Task: estimate the RPBE result for the (11-21) surface of YbMg2Bi2 (P-3m1) (remark: relaxed again to a volume 8% larger than its try's).
Answer: E_ads(H) from RPBE -0.49 eV

Q: What does r2SCAN give for orthorhombic V3TcB4 (vanadium technetium boride) (Imm2, no. 44)?
A: The shear modulus of elasticity is 234 GPa and the E is 559 GPa.

Q: What does r2SCAN give for trigonal ZrGe2O6 (P-31m, no. 162)?
A: The atomic volume is 10 Å³ per atom.

Task: estimate the r2SCAN result for trigonal SrGaSiH (P3m1, no. 156).
Answer: shear modulus of elasticity 46 GPa and E 109 GPa

Task: estimate the r2SCAN result for monoclinic Fe3NiSi (iron nickel silicide) (C2/m, no. 12) (elements: metals).
Answer: lowest antisite pair formation energy 0.07 eV

Task: estimate the r²SCAN+U result for monoclinic Co7SnB16O32 (C2, no. 5).
Answer: D_calc 4.38 g cm⁻³ and formation energy ΔE_cp relative to the most competing phases 88 meV/atom

Task: estimate the r2SCAN result for Y15MoO18(O2)7 (Cm).
Answer: E_form -3.1 eV/atom

Q: What does HSE06 give for rhombohedral CaBiO3 (calcium bismuth oxide) (R3, no. 146)?
A: The computed bandgap is 2.9 eV.